First-principles data

crystal; theory; remark; result
Cu diffusion along the Σ7 (21-30)[0001] symmetric tilt grain boundary in hcp Ru; r2SCAN meta-GGA; this method missed its lab check; "relative energy of substitutional Cu, referenced to the most stable Cu state there 0.00 eV; relative energy of the substitutional Cu–vacancy pair on Ru sites, referenced to the most stable Cu state there 0.73 eV; energy of the Cu interstitial/interstitialcy relative to the lowest-energy Cu configuration there 0.87 eV"
copper diffusion along the (001) Σ5 twist boundary in fcc Al; r2SCAN meta-GGA; this method missed its lab check; "relative energy of substitutional Cu, referenced to the most stable Cu state there 0.00 eV; relative energy of the substitutional Cu–vacancy pair on Al sites, referenced to the most stable Cu state there 0.40 eV; energy of the Cu interstitial/interstitialcy relative to the lowest-energy Cu configuration there 0.40 eV"